DFT results

Calculations on an isolated pair of neutral N and Nb atoms (lowest electronic state found, spin-unrestricted) with scalar-relativistic r2SCAN yield an expectation value of the S² operator with the atoms 0.15 Å apart of 0.00, an expectation value of the S² operator with the atoms 0.2 Å apart of 0.00, an expectation value of the S² operator with the atoms 0.25 Å apart of 2.00, an expectation value of the S² operator with the atoms 0.3 Å apart of 2.01, an expectation value of the S² operator with the atoms 0.35 Å apart of 2.01 and an expectation value of the S² operator with the atoms 0.4 Å apart of 2.00.

With scalar-relativistic r2SCAN, we obtain for an isolated neutral Be–Rh atom pair (lowest electronic state found, spin-unrestricted) an expectation value of the S² operator with the atoms 0.4 Å apart of 0.75, an expectation value of the S² operator with the atoms 0.45 Å apart of 0.75, an expectation value of the S² operator with the atoms 0.5 Å apart of 0.75, an expectation value of the S² operator with the atoms 0.6 Å apart of 0.75, an expectation value of the S² operator with the atoms 0.7 Å apart of 0.75 and an expectation value of the S² operator with the atoms 0.8 Å apart of 0.75.

Calculations on an isolated neutral S–Ba atom pair (lowest electronic state found, spin-unrestricted) with scalar-relativistic r2SCAN yield an expectation value of the S² operator with the atoms 0.6 Å apart of 2.01, an expectation value of the S² operator with the atoms 0.7 Å apart of 2.01, an expectation value of the S² operator with the atoms 0.8 Å apart of 2.01, an expectation value of the S² operator with the atoms 0.9 Å apart of 2.01, an expectation value of the S² operator with the atoms 1 Å apart of 2.00 and an expectation value of the S² operator with the atoms 1.1 Å apart of 2.00.

Calculations on an isolated neutral Al–Al atom pair (lowest electronic state found, spin-unrestricted) with scalar-relativistic r2SCAN yield an expectation value of the S² operator with the atoms 0.8 Å apart of 2.02, an expectation value of the S² operator with the atoms 0.9 Å apart of 2.02, an expectation value of the S² operator with the atoms 1 Å apart of 2.02, an expectation value of the S² operator with the atoms 1.1 Å apart of 2.02, an expectation value of the S² operator with the atoms 1.2 Å apart of 2.02 and an expectation value of the S² operator with the atoms 1.3 Å apart of 2.02.